MACE-MPA-0 (machine-learned potential) gives Lu3NiGa5 (P-62m) (+1% uniaxial strain along [0001], other dimensions held) a strain-induced change in total energy of 0.893 meV atom⁻¹ and a uniaxial stress (tension positive) of 1.544 GPa. DFT (PBEsol) predicts that Ge1 N8 Si5 (Pm) (+1.2% uniaxial strain along [001]) has a strain-induced change in total energy of 1.450 meV atom⁻¹ and a uniaxial stress (tension positive) of 3.665 GPa. PBE+D3(BJ) predicts that Mo1 S1 Se1 (P-6m2) (-0.8% uniaxial strain along [1-100]) has a strain-induced change in total energy of 0.800 meV atom⁻¹ and a uniaxial stress (tension positive) of -1.609 GPa. PBE+D3(BJ) gives Mn1 Re1 S4 (P-1) (-0.75% uniaxial strain along [001]) a strain-induced change in total energy of 0.714 meV atom⁻¹ and a uniaxial stress (tension positive) of -1.635 GPa. DFT (PBE) predicts that C2 Ge1 Sn3 (I-4m2) (+1.5% uniaxial strain along [110], other dimensions held) has a strain-induced change in total energy of 1.639 meV atom⁻¹ and a uniaxial stress (tension positive) of 2.000 GPa. PET-MAD-S 1.6 (machine-learned potential) gives Li5TaO5 (C2/m) (+1.5% uniaxial strain along [100], other dimensions held) a strain-induced change in total energy of 1.180 meV atom⁻¹ and a uniaxial stress (tension positive) of 2.573 GPa. PET-MAD-S 1.6+D3(BJ) (machine-learned potential) gives antimony sulfobromide (Pnma) (+1.2% biaxial strain in the (100) plane) a strain-induced change in total energy of 0.994 meV atom⁻¹ and a mean in-plane stress σ∥ (positive = tensile) of 0.498 GPa. CHGNet 0.3.0 (machine-learned potential) predicts that Ge1 Si2 Sn1 (R3m) (-1.5% uniaxial strain along [11-20]) (remark: doubtful: it relaxed to a cell whose proportions differ from the given one's by over 8%) has a strain-induced change in total energy of 0.396 meV atom⁻¹ and a uniaxial stress (tension positive) of -0.246 GPa. PET-OMat-S (machine-learned potential) predicts that Al4 As5 Ga3 P2 (Cm) (-3% biaxial strain in the (010) plane) has a strain-induced change in total energy of 19.25 meV atom⁻¹ and a mean in-plane stress σ∥ (positive = tensile) of -4.572 GPa. PET-OMat-S (machine-learned potential) gives Si6 Ta1 Ti1 W1 (P2) (-3% uniaxial strain along [001]) a strain-induced change in total energy of 14.16 meV atom⁻¹ and a uniaxial stress (tension positive) of -11.04 GPa. MACE-MPA-0 (machine-learned potential) gives Sr2ZrRuO6 (C2/m) (-0.75% uniaxial strain along [100]) a strain-induced change in total energy of 0.382 meV atom⁻¹ and a uniaxial stress (tension positive) of -1.213 GPa. PET-OMat-S (machine-learned potential) gives Na5LiS6 (Amm2) (-2.25% biaxial strain in the (001) plane, other dimensions held) a strain-induced change in total energy of 4.481 meV atom⁻¹ and a mean in-plane stress σ∥ (positive = tensile) of -1.553 GPa.